Compound & Symmetry & Functional & Result \\
\hline
Nb4RhPt3 & No. 12 & r2SCAN meta-GGA & V_zz(Rh) -2.27 ×10²¹ V/m²; electric field gradient asymmetry η at the rhodium nucleus 0.13 \\
Rb2MnI4 & No. 11 & r2SCAN+U+rVV10 & V_zz(Mn) 0.59 ×10²¹ V/m²; electric field gradient asymmetry η at the manganese nucleus 0.95; Mn quadrupolar coupling magnitude 4.68 MHz; highest NQR transition frequency for Mn 1.25 MHz \\